Calculated properties

free film of α-PbO2-type (Pbcn) GeO2, with water at a chemical potential of -1.0 eV from a free molecule's energy at 0 K, from bulk and surface energies alone by one-shot HSE06 on r²SCAN+rVV10 orbitals and geometries (remark: the same calculation in r2SCAN+rVV10 missed its lab check; rough under about 2 nm) -> thickness below which it is more stable than the rutile (P42/mnm) phase (at that phase's density) 0.61 nm